Simulation summary

wurtzite GaN in P63mc, Al on Ga's site next to interstitial Be, charge +2, atom: Be with 3 N at 1.67 to 1.68 Å, 1 Al at 2.24 Å and 5 Ga at 2.26 to 2.59 Å, part of the defect | DFT-r2SCAN | net Bader charge on Be in the ground state: 1.68 e
TaB2 in P6/mmm, Be migration by the interstitial mechanism | DFT-r2SCAN | Bader charge on Be at the saddle point: 1.41 e | magnetic moment of Be at the transition state: 0 μB | saddle-point relaxation volume: 12.2 Å^3 | nearest beryllium-boron distance at the transition state: 1.71 Å | nearest beryllium-tantalum distance at the transition state: 2.05 Å